Simulation summary

r2SCAN molecular dynamics run on clean (111) surface of platinum, one impact of a neutral 4 eV Xe atom, incidence angle 45° from the surface normal, impact parameters 1.31 and 1.61 Å to two top-layer Pt atoms, slab at 0 K, depth measured from the topmost host atom, positive inward (remark: one trajectory, not a mean) finished: slab kinetic energy at 1.3 fs = 0.00 eV, slab kinetic energy at 27.2 fs = 0.00 eV, slab kinetic energy at 53.6 fs = 0.00 eV, slab kinetic energy at 80.1 fs = 0.00 eV, slab kinetic energy at 107.4 fs = 0.02 eV, slab kinetic energy at 137 fs = 0.20 eV